- gaseous P(iPr)3, name: triisopropylphosphine: B2GP-PLYP-D3(BJ)//ωB97X-D3(BJ) vertical ionization energy 7.82 eV
- gaseous VCl3(SMe), name: trichloro(methanethiolato)vanadium: ωB97M-V//ωB97X-D3(BJ) (remark: not checked against measurements; unsure, as CCSD(T) disagrees) vertical ionization energy 9.13 eV, adiabatic ionization energy 8.94 eV, vertical electron affinity 3.16 eV
- gaseous Si(OH)2(OEt)2, name: diethoxydihydroxysilane: CCSD(T)//ωB97X-D3(BJ) (remark: not checked against measurements) vertical ionization energy 10.61 eV, adiabatic ionization energy 9.72 eV
- gaseous ZrCl3(NSi2H6), name: trichloro(disilylamido)zirconium: CCSD(T)//ωB97X-D3(BJ) (remark: not checked against measurements) vertical ionization energy 10.43 eV, adiabatic ionization energy 9.63 eV, vertical electron affinity 0.63 eV, adiabatic electron affinity 1.34 eV, anion vertical detachment energy 2.00 eV
- gaseous GeF(hmds), name: (bis(trimethylsilyl)amido)fluorogermanium: B2GP-PLYP-D3(BJ)//ωB97X-D3(BJ) (remark: not checked against measurements) vertical ionization energy 9.28 eV, adiabatic ionization energy 8.47 eV, vertical electron affinity 0.19 eV, adiabatic electron affinity 0.63 eV, anion vertical detachment energy 1.18 eV
- gaseous Zr(OMe)4(NCMe), name: (acetonitrile)tetramethoxozirconium: r2SCAN-D4//ωB97X-D3(BJ) (remark: not checked against measurements) vertical ionization energy 7.94 eV, adiabatic ionization energy 7.57 eV, anion vertical detachment energy (the anion is rearranged) 2.46 eV
- gaseous MnCp(CO)2(PF3), name: dicarbonyl(cyclopentadienyl)(trifluorophosphine)manganese: r2SCAN-D4//ωB97X-D3(BJ) (remark: not checked against measurements; the double hybrid and the other functionals disagree) vertical ionization energy 8.13 eV, adiabatic ionization energy 7.81 eV, adiabatic electron affinity 0.53 eV, anion vertical detachment energy 0.98 eV
- gaseous HfCl3(OAc), name: (acetato)trichlorohafnium: CCSD(T)//ωB97X-D3(BJ) (remark: not checked against measurements) vertical ionization energy 11.42 eV, adiabatic ionization energy 10.47 eV, vertical electron affinity 0.28 eV, adiabatic electron affinity 0.87 eV, anion vertical detachment energy 2.33 eV
- gaseous AlCl2(StBu), name: (tert-butanethiolato)dichloroaluminium: CCSD(T)//ωB97X-D3(BJ) (remark: not checked against measurements) vertical ionization energy 9.54 eV, adiabatic ionization energy 9.02 eV, adiabatic electron affinity 1.05 eV, anion vertical detachment energy 2.21 eV
- gaseous Hf(NMe2)3(OSiH3), name: tris(dimethylamido)(siloxo)hafnium: ωB97M-V//ωB97X-D3(BJ) (remark: not checked against measurements) vertical ionization energy 7.98 eV, adiabatic ionization energy 7.19 eV
- gaseous BMe2(OPh), name: dimethyl(phenoxy)borane: CCSD(T)//ωB97X-D3(BJ) (remark: not checked against measurements) vertical ionization energy 8.95 eV, adiabatic ionization energy 8.46 eV
- gaseous BH(tBu)2, name: bis(tert-butyl)borane: ωB97M-V//ωB97X-D3(BJ) vertical ionization energy 9.56 eV, adiabatic ionization energy 8.80 eV
- gaseous Cu(OtBu), name: (tert-butoxo)copper: CCSD(T)//ωB97X-D3(BJ) (remark: not checked against measurements) vertical ionization energy 8.39 eV, adiabatic ionization energy 8.22 eV, vertical electron affinity 1.04 eV, adiabatic electron affinity 1.08 eV, anion vertical detachment energy 1.22 eV